DFT results

When Ir self-diffusion along the coincidence interface of Ir(111) with β-Si3N4(0001) (matched at 25:3 surface cells, rotated by 30°, Si3N4 strained by 3.2% and 3.2%) is calculated with r2SCAN (remark: this method missed its lab check; an idealized interface), the vacancy migration barrier along [-101] (Ir vacancy) is 2.44 eV, the vacancy migration barrier along [1-21] (Ir vacancy) is 2.44 eV, the migration energy of the Ir self-interstitial atom (SIA) in the [-101] direction is 3.98 eV and the migration energy of the Ir self-interstitial atom (SIA) in the [1-21] direction is 3.98 eV.